Simulation summary

hafnon (hafnium silicate), La–H defect pair (La_Hf–Hᵢ), charge 0, C1 symmetry, atom: the defect's H, with 1 O as neighbours | r2SCAN | highest single-atom vibrational wavenumber with all other atoms frozen: 3131 cm-1 | single-atom vibrational frequency along the axis of intermediate stiffness with all other atoms frozen: 1211 cm-1 | lowest principal Einstein frequency of the atom with the rest of the lattice held fixed: 727 cm-1
decomposition of adsorbed Si₂H₆ to adsorbed SiH₃SiH₂ and adsorbed H on silicon-terminated tetragonal WSi₂(112) with 9.6 extra silicon atoms preadsorbed per square nanometer, supercell area of 1.24 nm² | harmonic transition-state theory on RPBE//rev-vdW-DF2 (remark: the surface itself rearranges) | log₁₀(k_−1/s⁻¹), reverse step, per site with θ = 1 for each reacting adsorbate, T = 300 °C: 3.3 | log10 of the reactive uptake coefficient per gas-surface collision at T = 300 °C: -8.1
CaF₂(111) slab, ligand transfer F* + SiHCl(CH3)2 → Cl* + SiHF(CH3)2, which hands Cl to a top Ca atom (originally bonded to 7 F), 1.52 nm² supercell | transition-state theory on rev-vdW-DF2//r2SCAN+rVV10 (remark: r2SCAN+rVV10 missed its lab check on barriers; a barrierless path may exist; a lower path may exist) | log10 of the rate per empty site in s⁻¹ for gas-phase reactant at 1 Torr crossing the barrier at 150 °C: -4.3 | log10 of the rate per empty site in s⁻¹ for gas-phase reactant at 1 Torr crossing the barrier at 250 °C: -3.4 | log10 of the rate per empty site in s⁻¹ for gas-phase reactant at 1 Torr crossing the barrier at 350 °C: -2.8 | lg(k/s⁻¹) at 150 °C, reactant already adsorbed: 3.9 | lg(k/s⁻¹) at 250 °C, reactant already adsorbed: 5.3 | lg(k/s⁻¹) at 350 °C, reactant already adsorbed: 6.3
a-In-Zn-O (cation ratio In:Zn = 5:1), In atom (bonded to 6 O at 2.11 to 2.31 Å), sample 5, generated by quenching, no defect introduced | r2SCAN (remark: such values missed their lab check, which had only other elements; a learned potential made the glass; the sign means little, as η is near 1) | nuclear quadrupole interaction constant C_Q(¹¹⁵In): -159 MHz | EFG asymmetry parameter η: 1
hydroxyl-terminated α-Al₂O₃(0001) (15.3 μ-OH/nm²), band of the antisymmetric Si-O stretch of O bonded to C and Si (one mode per cell) at the reacting site after the step O-H* + SiPh(OMe)3 → O-SiPh(OMe)2* + MeOH, 1.4 nm² surface cell | rev-vdW-DF2 (remark: such values missed their lab check in r2SCAN+rVV10; the product may have lower forms) | band position (harmonic approximation): 753 cm-1
(La, Gd)-codoped Hf₀.₅Zr₀.₅O₂ in the antipolar Pbca structure (6.25% and 6.25% cation substitution, respectively, with compensating vacancies at 3.12% of O sites), unstressed, disorder represented by a single Hf₁₄Zr₁₄La₂Gd₂O₆₂ quasirandom cell | r2SCAN (remark: not checked against measurements) | minimum pseudocubic lattice parameter: 5.097 Å | length of the middle pseudocubic axis: 5.165 Å | longest pseudocubic lattice constant: 5.294 Å
4H-SiC(0001) fully terminated by OH on the top-layer Si atoms, one per atom, reaction O-H* + AlMe3 → O-AlMe2* + CH4 (first ligand exchange), cell area 0.98 nm² | HSE06-D3(BJ)//r2SCAN+rVV10 (remark: on the hexagonally stacked one of this polytype's two terraces) | post-reaction slab LUMO (vs. vacuum, any volatile product removed): -3.48 eV
reaction Ni(Me-amd)2(g) + 8 H2O(g) → Ni(s) + 4 CO2(g) + 4 HCN(g) + 15 H2(g), Me-amd: N,N'-dimethylacetamidinate | rev-vdW-DF2 (remark: this method missed its lab check, putting depositions too far uphill) | reaction energy (electronic): 10.34 eV | Δ_rG at 200 °C, p_i = 1 bar for every gas: -0.94 eV | Δ_rG at 300 °C, p_i = 1 bar for every gas: -2.65 eV | Δ_rG at 400 °C, p_i = 1 bar for every gas: -4.39 eV
Ta₂O₅ (amorphous, 4.7 surface OH per nm²), Si atom (bonded to N and 3 C) of intact adsorbed SiMe3(NMe2), areal coverage of 0.79 per square nanometer | PBEsol ΔSCF on r2SCAN+rVV10 geometries (remark: its lab check passed, but had no case like this; one small patch, and a learned potential made the glass; the surface is metastable, as it has a lower form; at best metastable, as a reacted form is lower) | E_B(Si 2p3/2) (adsorbate-free surface E_vac = 0, calibrated to one experimental line): 105.19 eV
H in place of one Si atom in the top plane of the Si-terminated tetragonal MoSi2(112) surface, H sits at the side of the vacancy, whose formation is included | rev-vdW-DF2 (remark: this method missed its lab check on pure metals) | ΔE_sub for H replacing Si, gas-phase ½ H₂ and solid Si references: 0.54 eV | E_seg (vs. equivalent site 4.4 Å deep, negative when this site is preferred): -1.84 eV
gaseous SnMe2(OH)2, name: dihydroxodimethyltin | binary-encounter-Bethe (BEB) theory on G0W0 levels//ωB97X-D3(BJ) (remark: not checked against measurements) | electron-impact ionisation rate coefficient for Maxwellian electrons at kT = 2 eV: 2.3e-16 m³/s | electron-impact ionisation rate coefficient for Maxwellian electrons at kT = 3 eV: 2.2e-15 m³/s | electron-impact ionisation rate coefficient for Maxwellian electrons at kT = 5 eV: 1.6e-14 m³/s | electron-impact ionisation rate coefficient for Maxwellian electrons at kT = 10 eV: 9.2e-14 m³/s
diffusion of the pair of substitutional Cl and a vacancy on Ir sites along the Σ5 (310)[001] symmetric tilt grain boundary in CsCl-type IrAl | r2SCAN (remark: not checked against measurements) | ΔE_seg (reference: same defect in bulk IrAl, negative = segregation favored): -1.55 eV
amorphous SiO₂ with an orthorhombic Hf₀.₅Zr₀.₅O₂(100) overlayer, O vacancy with 2 Al in place of Hf and Zr beside it (charge -2; 1.0 Å into the orthorhombic Hf0.5Zr0.5O2 from the interface; nearest its centre are O at 1.9 Å, Si at 1.9 Å and Al at 2.0 Å) in a stack | PBEsol on HSE06 geometries (remark: atoms' shifts narrowly missed their lab check; one small model of the interface; the alloy is an ordered stand-in) | initial-state O 1s binding energy shift due to the defect, for a single atom 3.6 Å from the defect centre: -0.91 eV | initial-state Zr 3d binding energy shift due to the defect, for a single atom 3.7 Å from the defect centre: -0.17 eV | initial-state Si 2p binding energy shift due to the defect, for a single atom 3.7 Å from the defect centre: -0.33 eV | initial-state O 1s binding energy shift due to the defect, for a single atom 3.7 Å from the defect centre: -0.63 eV | initial-state O 1s core-level shift (CLS) in binding energy due to the defect for a single atom at 4.4 Å from its centre (lower in value of 2 inequivalent sites there): -0.58 eV | change in O 1s binding energy on introducing the defect (initial-state model, single atom, higher in value of 2 kinds of site 4.4 Å from the defect centre): -0.23 eV
IrH(PF₃)₄ on NH-precovered Ir(111) (5.6 NH/nm²), supercell area of 1.61 nm² | rev-vdW-DF2 (remark: the layer has a lower arrangement that the search missed; the search may have missed a lower arrangement of the layer) | net charge of the adsorbed species by Bader analysis: -0.10 e | ΔΦ (after minus before adsorption): 0.13 eV | highest unscaled harmonic adsorbate frequency ω_max: 1940 cm-1
aqueous HF/HCl etching of the B–O bond of B(OH)F-OSi(OH)₃ (borosilicate glass cluster model), associative reaction path, 1 M etchant as a preformed complex, 3 added explicit waters | LC-ωPBE-D3(BJ)/SMD//B3LYP-D4 (remark: this method missed its lab check; in ωB97M-V/SMD it lies below a neighboring minimum, so is no barrier from that side) | Gibbs free energy of the second transition state (H transfer) relative to the separated reactants at 25 °C: -2.4 kJ/mol
perovskite BaZrO₃ with 1 Zr replaced by Si in a supercell of 8 formula units, stress-free, space group P1, pseudocubic axes a ≤ b ≤ c, single domain at 0 K and fixed strain | LDA (remark: the same calculation in r2SCAN+rVV10 missed its lab check; a very soft mode makes the permittivity uncertain along one axis; functionals disagree over twofold along one direction; functionals disagree on how polar it is) | directionally averaged static relative permittivity ε_r: 182 | total (electronic + ionic) dielectric constant along a: 136 | b-axis static dielectric constant: 199 | static k value in the c direction: 211
amorphous multicomponent oxide with In, Ga and Zn cations in a mole ratio of 3:1:1, O atom (bonded to 3 In; 3.43 Å from the defect) at interstitial H (charge -1; as a hydroxyl; nearest metals In at 2.4 Å, In at 2.7 Å, In at 2.7 Å, In at 3.0 Å and Ga at 3.2 Å) | HSE06 on r2SCAN geometries (remark: such values missed their lab check; a learned potential made the glass; the structure isn't a minimum in HSE06; it may ionize in a larger cell; metals trap two of the electrons, and in HSE06 such forms are almost never as stable as charge +1) | ¹⁷O C_Q: 3.85 MHz
abstraction SiCl(CH₃)₃(g) + F(g) → SiCl(CH₂)(CH₃)₂(g) + HF(g) | CCSD(T)//ωB97X-D3(BJ) | 298 K reaction enthalpy: -141.7 kJ/mol
diffusion of the Si vacancy along the coincidence interface of tetragonal MoSi2(110) with Ru(0001), near-coincidence match 7:19, rotated through 4.2°, Ru layer strained in plane by 1.6% and 1.3% | RPBE (remark: the same calculation in r2SCAN missed its lab check; an idealized interface) | migration barrier in the easiest direction minus the bulk's, plus the segregation energy: -0.30 eV
gaseous Si(CH2SiMe3)F3, name: trifluoro(trimethylsilylmethyl)silane | CCSD(T)//ωB97X-D3(BJ) (remark: the ion is at best metastable; a dipole-bound anion wouldn't show in this basis) | adiabatic electron affinity: -0.92 eV
perovskite KTaO₃ with 4 K replaced by Na in a supercell of 8 formula units, one quasi-random cell, stress-free, space group Pmmm, pseudocubic axes a ≤ b ≤ c | PBEsol (remark: not checked against measurements; functionals give different space groups; the soft mode is very sensitive to the pseudopotentials; includes local shifts around the defects) | formal-charge ionic polarization: 0.0 μC/cm²
SiMe3(NMe2) adsorbed on Ge(111), with one H on each top Ge atom, molecular adsorbate, areal density 0.80 nm⁻² | RPBE-D3//r2SCAN+rVV10 (remark: not checked against measurements) | binding energy to the surface (negative if bound): -0.42 eV
CH₃OH* → CH₂OH* + H* on Cp-precovered Rh(211) (1.7 Cp/nm²), supercell area of 1.78 nm² | optB88-vdW//rev-vdW-DF2 (remark: not checked against measurements; the search may have missed a lower arrangement of the layer) | energy of reaction with all species adsorbed separately: -0.32 eV
hydroxylated wurtzite ZnO(0001), with 5.6 bridging OH per nm², surface Zn atom (bonded to H and 3 O; 1.2 Å below the adsorbate-free surface's top heavy atom) beside reacted trisilylamine (split into H8NSi3 (on O and Zn) and H (on Zn)), coverage 0.92 per nm² | HSE06 ΔSCF on r2SCAN+rVV10 geometries (remark: its lab check passed, but had no case like this; the slab has an unscreened polarization field; the slab's own field lowers the top's lines by roughly 0.2 eV against the substrate's; its calibration, in a metal, may not carry over; other products may be lower) | E_B(Zn 2p3/2) (adsorbate-free surface E_vac = 0, calibrated to one experimental line): 1024.02 eV
amorphous Al₂O₃ on the (-201) surface of β-Ga₂O₃, O atom (bonded to 3 Al at 1.77 to 1.83 Å; 3.6 Å from the defect's centre; 1.0 Å into the amorphous Al2O3 from the interface) at interstitial H (charge -1; 1.1 Å into the amorphous Al2O3 from the interface) in a stack | HSE06 ΔSCF (remark: atoms' shifts narrowly missed their lab check; one small model of the interface; the glass has partly ordered) | O 1s core-level shift (CLS) referenced to the same atom in the defect-free cell: -0.24 eV
thermal ALD of Mo₅Si₃ on Si-terminated Mo₅Si₃(110) using MoF₆ and then SiH₃CH₃, doses: 10 Pa for 2 s then 100 Pa for 10 s, with 5 s purges | a mean-field microkinetic model on rev-vdW-DF2 (worse than guessing on published processes) (remark: this model missed its lab check; saturation is unsure, as dense layers rebuild the surface; no growth of Mo5Si3, with solid C favoured; that may be false, as this functional puts deposition too far uphill; not yet steady) | net Mo gain per ALD cycle at a substrate temperature of 200 °C: 0.00 atoms/nm² | net Si gain per ALD cycle at a substrate temperature of 200 °C: 0.017 atoms/nm²
monoclinic zirconia, Ir-on-Zr substitution, charge +3, spin 2, about C1 symmetry, nucleus: Ir with 6 O at 1.86 to 2.00 Å, part of the defect and with the most spin | HSE06 (remark: transition-metal guests' couplings missed their lab check; much of the isotropic part may be the PAW potential's error; the PAW potential made test molecules' isotropic parts too large; the orbital term is left out, and may be large; the isotropic part lacks core polarization; in a test radical the isotropic part was over 25% off the all-electron value) | smallest-magnitude principal value of the ¹⁹³Ir hyperfine tensor: -54.5 MHz | principal ¹⁹³Ir hyperfine coupling constant (second largest in magnitude): -56.1 MHz | largest-magnitude principal component of the Ir-193 HFC tensor: -56.6 MHz
the product complex of the gas-phase protolysis Pt(MeCp)(CH3)3 + CH3SH → Pt(CH3S)(CH3)3 + MeCpH, singlet; MeCpH: 1-methylcyclopentadiene | PBE0-D3(BJ)//ωB97X-D3(BJ) (remark: not checked against measurements) | ΔH(298 K) relative to separated reactants: -3.7 kJ/mol
bare Mo(110) surface, reaction CoCp2 → Co(C5H5)* + C5H5* (dissociative adsorption), 1.12 nm² supercell | RPBE//r2SCAN+rVV10 (remark: r2SCAN+rVV10 missed its lab check on barriers; a higher saddle may lie on the way; crowded by its periodic images; the saddle covers only a later part of the step; the saddle covers only part of the step) | E_a (relative to an intermediate): 0.71 eV | transition-state energy relative to the separated reactants: -0.89 eV | back-reaction barrier (largest minimum-to-saddle climb): 1.82 eV
the reaction Ti(C6H6)2(g) + (CH3)3CNH2(g) → TiN(s) + 2 C6H6(g) + CH3C(CH2)CH3(g) + 3/2 H2(g) | RPBE//rev-vdW-DF2 (remark: this method missed its lab check, putting depositions too far uphill) | reaction energy (electronic): -2.33 eV | Δ_rG at 200 °C, p_i = 1 bar for every gas: -4.26 eV | Δ_rG at 300 °C, p_i = 1 bar for every gas: -4.59 eV | Δ_rG at 400 °C, p_i = 1 bar for every gas: -4.91 eV
unsupported 6-cation-layer HfO₂ (001) slab cleaved from the monoclinic P21/c phase, 2×1, bare, 1 Ce for Hf per cell (53 Å²), dopants in the topmost cation layer | LDA on r2SCAN+rVV10 geometries (remark: not checked against measurements) | solution energy per Ce from fluorite-type (C1) CeO₂, precipitating monoclinic HfO₂: -0.463 eV per Ce | vacuum-level step change ΔΔE_vac (doped minus undoped, dopant side minus opposite side): -0.68 eV
GaMe3 adsorbed on GaN(0001), with three F for every four top Ga atoms, molecular adsorbate, areal density 0.95 nm⁻² | rev-vdW-DF2//r2SCAN+rVV10 (remark: not checked against measurements; the slab has an unscreened polarization field; at best metastable, as a reacted form is lower in r2SCAN+rVV10; a bond of the surface opens) | binding energy to the surface (negative if bound): -1.65 eV